Simulation summary

At the HSE06 level, near-interface C_O in an a-HfO2/a-InGa3Zn2O8 stack (in the amorphous InGa3Zn2O8, 1.9 Å away from interface 1) (remark: one site in one model; shallow levels aren't counted; includes a wider rearrangement of the stack) shows a thermodynamically stable charge state for all Fermi levels in the gap of amorphous InGa3Zn2O8 of 6 e.
At the rev-vdW-DF2 level, Ru(CH3NC(CH3)NCH2)(Me-amd) adsorbed on Ru(10-15) (Me-amd: N,N'-dimethylacetamidinate) (remark: this method missed its lab check) shows an E_f (vs. Ru(s), CH4(g), NH3(g), H2(g)) of 5.29 eV.
At the RPBE//r²SCAN+rVV10 level, the reaction HI(g) → I(surface) + 1/2 H2(g) on initially bare Rh(111), after adsorbing 12.1 I per nm² (0.75 nm² cell) (remark: r2SCAN+rVV10 missed its lab check; a rebuilt layer, which a real surface needn't reach; r2SCAN+rVV10's magnetism here may be an artefact) shows an avg. reaction energy, zero to current coverage of -0.44 eV.
At the HSE06 level, a pair made of an Al-for-Si substitution and an Al-for-Si substitution in sinoite (disilicon dinitride oxide) (most stable configuration of each charge state) (remark: not checked against measurements) shows a relaxation volume in charge state -1 with the Fermi level at the valence band maximum of 14.7 Å3 and a relaxation volume for q = -1, EF at the CBM of 5.4 Å3.
At the PBEsol on HSE06 geometries level, a pair made of a N-for-O substitution and a Ta-for-Zr substitution in monoclinic zirconium dioxide (charge -1, spin 1/2, on the O site with 4 Zr at a mean 2.21 Å, about C1 symmetry, nucleus: Zr with 6 O at 2.08 to 2.29 Å and 1 N at 2.12 Å, 3.93 Å from the atom with the most spin) shows a spin-up minus spin-down electron count in the atom's Voronoi cell of 0.037 electrons.
At the rev-vdW-DF2 level, the surface reaction AlCl3(ads) → AlCl2(ads) + Cl(ads) on IrAl(110) (Al/Ir termination, Al precoverage 3.9 nm⁻²) (periodic surface cell of 1.02 square nanometres) shows a dTS(Al-Cl), breaking bond of 2.63 angstrom, an imaginary frequency of the transition state (magnitude, rigid slab) of 95 cm^-1, a q_ads(TS), net Bader charge of -1.28 e and a zero-point energy contribution to the forward activation barrier of -0.03 eV.
At the rev-vdW-DF2 level, the reaction SiO* → O* + Si* on Si-terminated Mo3Si(110) precovered with 17.7 Si per nm² (periodic surface cell of 1.35 square nanometres) (remark: this method missed its lab check on clean surfaces' barriers; the surface itself rearranges; the barrier may be too high, as the path starts above the reactants' lowest state; the search may have missed a lower arrangement of the layer) shows an activation energy from the adsorbed reactant of 0.86 eV and a reverse barrier height, Eb,rev, from products at infinite separation on the surface of 1.07 eV.
At the binary-encounter-Bethe (BEB) theory on G0W0 levels//ωB97X-D3(BJ) level, gaseous SnF(dmamp) (name: (1-dimethylamino-2-methyl-2-propoxo)fluorotin) (remark: not checked against measurements) shows a total electron-impact ionization cross section at 10 eV of 0.242 Å², a total electron-impact ionization cross section at 12 eV of 1.05 Å², a total electron-impact ionization cross section at 15 eV of 3.32 Å², a total electron-impact ionization cross section at 20 eV of 8.87 Å², a total electron-impact ionization cross section at 30 eV of 17.2 Å² and a total electron-impact ionization cross section at 50 eV of 24.3 Å².